- MnCoPtNi (1 1 0) surface (#25), 8.5-Å-thick slab: GGA-PBEsol density of states N(E) averaged over approximately EF ± 0.2 eV 1.135 states/eV per atom, spin polarization around the Fermi energy -36.22 %, largest on-site spin moment 3.680 μB
- Ta2WMoS8 (P1), Cl substituting for S (site 2 of 8), 1 in 16: PBE+D3(BJ) unit cell dimension a 3.226 angstrom, cell length b 5.600 angstrom, cell length c 12.42 angstrom, average bond length at the dopant site (3 nearest neighbors) 2.500 angstrom, volume change per atom 0.004 %
- Zr2CN (10-10) surface (#166), 3.8-Å-thick slab: GGA-PBE WF 2.18 eV
- HgZnSSe (11-20) surface (#156), 4.0-Å-thick slab: HSEsol theoretical bandgap 3.06 eV
- TiPt3Si4 (#6): r²SCAN unit cell dimension a 5.542 angstrom, cell length b 3.564 angstrom, cell length c 6.191 angstrom
- Pb2AlTaO6 (P4/mmm), W substituting for Ta, 1 in 4: MS2 (remark: doubtful: it includes the strain energy of another functional's geometry) substitution energy E_sub 3.34 eV
- ordered Sn0.125Si0.375Ge0.5 (#215), neutral Si on the Ge site, supercell size: 32 atoms, reference: pure elements: PET-MAD-S 1.6 (machine-learned potential) defect formation energy 0.05 eV
- Fe5PtNi4 (#47), Co-for-Ni substitution (next to 8 Fe, 3 Ni and 1 Pt), 12.5% Co doping: GGA-PBE unit cell dimension a 2.593 angstrom, cell length b 3.573 angstrom, cell length c 12.87 angstrom, average bond length at the dopant site (12 nearest neighbors) 2.552 angstrom, volume change per atom 0.026 %